Calculated properties

Compound, Symmetry, Case, experimental value, Method, Remark, Result
ordered Ge₁.₅Si₁.₅C, P3m1, "Sb_Ge (next to 1 Ge and 3 Si), 1 in 12", -, vdW-DF-cx, -, average DOS within approximately ±0.4 eV of the Fermi level 0.184 states/eV per atom
Ba₂N(112̄0) surface, R3̄m, 5.9 Å film, -, GGA-PBEsol, -, vacuum work function 2.2 eV
Ta₃CN₂, Cm, "P_N (site 1 of 2), 1 in 12", -, GGA-PBE, doubtful: it includes the strain energy of another functional's geometry, energy of substitution 2.5 eV
face-centered cubic Pd(001) surface, -, 21.3 Å film, "Pd (fcc, Fm-3m): work function 4.97 eV (photoelectric)", GGA-PBEsol, -, vacuum work function 5.2 eV
CrN(112̄0) surface, P6̄m2, 7.9 Å film, -, GGA-PBEsol, doubtful, avg. NN distance r_NN 1.940 Å; film thickness (nucleus to nucleus) 6.574 Å; minimum atomic pair distance r_min 1.875 Å
CsCl-type NiAl, -, -, -, GGA-PBEsol, -, average DOS within approximately ±0.2 eV of the Fermi level 0.410 states/eV per atom; average v_F 7.079 10⁵ m/s
ordered AlP₀.₆Sb₀.₄(100) surface, I4̄m2, 8.1 Å film, -, GGA-PBEsol, -, surface energy γ 0.7 J m-2
ZrSiC₂(112̄0) surface, P6₃mc, 8.3 Å film, -, HSE, -, electron affinity χ 2.4 eV
TaSiAs, P4/nmm, "(100) surface, 8.7 Å film", -, GGA-PBEsol, -, surface energy γ 2.1 J m-2
AgCuSn, I4/mmm, -, -, GGA-PBEsol, -, atomic volume 18 A^3/atom
CuPt-type In₀.₅Ga₀.₅As, -, -, -, GGA-PBE, -, atomic volume 27 A^3/atom
IrS2, Pa-3, "(001) surface, 8.5 Å film", -, PET-MAD-S 1.6 (machine-learned potential), -, surface energy γ 0.7 J m-2
rhombohedral Bi₂Se₃, -, "sheet, 1 layer", -, r2SCAN+rVV10, -, ionization energy 6.2 eV
W2Mo3, C2/m, "(110) surface, 12.6 Å film", -, GGA-PBE, doubtful: it includes the strain energy of another functional's geometry, surface energy γ 3.4 J m-2
HfTaNbC₃, P3m1, "neutral V_Nb, 24-atom cell", -, GGA-PBE, -, mean radial shift ⟨Δr⟩ of the defect's first neighbours (negative if inward) 0.053 Å; max. displacement of host atoms 0.071 Å
ScTaC₂(112̄0) surface, R3̄m, 6.3 Å film, -, RPBE, -, average DOS within approximately ±0.2 eV of the Fermi level 0.185 states/eV per atom